## Y2Fe12P7 [P-6, no. 174]
r2SCAN results
⟨V_Bader⟩(Y): 13.4 Å^3
⟨V_Bader⟩(Fe): 10.7 Å^3
⟨V_Bader⟩(P): 15.7 Å^3

## CaUMo4O16 [P2/c, no. 13]
r2SCAN results
ΔHf: -2.5 eV/atom